Computed values

Calculations on ThPN3 (Pm-3m) with HSE06 yield a net magnetic moment of 0.00 μB/atom.